When C13H14N2O2 (P-1, triclinic) is calculated with hybrid DFT (HSE06), the computed smallest direct gap is 2.52 eV and the bandgap calculated with spin–orbit coupling (SOC) is 2.52 eV.